Computed values

| compound | symmetry | case | theory | calculated band gap E_g [eV] |
|---|---|---|---|---|
| zinc ruthenium phosphide ZnRuP₂ | R3m | +1.6% biaxial strain in the (0001) plane | AM05 | 0.00 |
| AlB₂N₂P | Cm | -1.5% uniaxial strain along [001], other dimensions held | HSE06@PBE | 1.64 |